{"compound": "BaPd2Al5(010)", "space_group": "Immm, no. 71", "system": "18.3-Å-thick slab", "method": "HISS", "calculated electronic band gap [eV]": 0.00}
{"compound": "Hg2Zn2SeTe3", "space_group": "Pm", "system": "neutral Zn vacancy (site 2 of 4), 32-atom cell", "method": "HSE06 hybrid DFT", "calculated largest Eg near the Fermi energy [eV]": 0.670, "calculated electronic gap between occupied and empty levels [eV]": 0.000}
{"compound": "Ba3Pd2Cd2", "space_group": "Immm", "method": "DFT (PBEsol)", "remark": "doubtful: it relaxed to a cell whose proportions differ from the given one's by over 8%", "density of states within about 0.4 eV of the Fermi energy [states/eV per atom]": 0.556}
{"compound": "Cu3VS3Te", "space_group": "R3m, no. 160", "method": "HSE06 hybrid DFT", "calculated largest Eg near the Fermi energy [eV]": 1.668, "calculated electronic gap between occupied and empty levels [eV]": 1.668}
{"compound": "YRh3P(100)", "space_group": "I4mm, no. 107", "system": "7.9-Å-thick slab", "method": "DFT (PBEsol)", "density of states within about 0.2 eV of the Fermi energy [states/eV per atom]": 0.576}
{"compound": "TaMoC2", "space_group": "P2, no. 3", "method": "optB88-vdW", "density of states within about 0.4 eV of the Fermi energy [states/eV per atom]": 0.596}
{"compound": "NbCoAs(010)", "space_group": "Pnma, no. 62", "system": "5.6-Å-thick slab", "method": "vdW-DF2", "WF [eV]": 4.70}
{"compound": "Ta2Nb2W7Mo", "space_group": "P3m1, no. 156", "method": "GAM", "density of states within about 0.4 eV of the Fermi energy [states/eV per atom]": 0.536}
{"compound": "Ru4Zn2GaGe", "space_group": "P4/mmm, no. 123", "system": "neutral Ge vacancy defect, 32-atom host supercell, chemical potentials taken from the elemental phases", "method": "r²SCAN+SOC", "remark": "doubtful: it includes the strain energy of another functional's geometry", "formation enthalpy [eV]": 4.12}
{"compound": "Mg2InBi(100)", "space_group": "Pmmn, no. 59", "system": "8.0-Å-thick slab", "method": "rev-vdW-DF2", "remark": "doubtful: it includes the strain energy of another functional's geometry", "surface energy σ [J m⁻²]": 0.42}
{"compound": "SrTaIr", "space_group": "P4/nmm, no. 129", "method": "DFT (PBEsol)", "remark": "without LO-TO splitting", "highest Γ-point phonon frequency [cm-1]": 193}
{"compound": "Tl2ZrBr6", "space_group": "R-3, no. 148", "system": "In dopant on a Tl site, sublattice concentration 1/8", "method": "PET-OMat-S (machine-learned potential)", "remark": "doubtful: it includes the strain energy of another functional's geometry", "energy of substitution [eV]": 0.28}